[PBE] BaFe2As2, (101) film, thickness: approx. 8 Å (remark: doubtful: the cells may be in different spin or electronic states, so their differences needn't come from the stated change): work function = 3.16 eV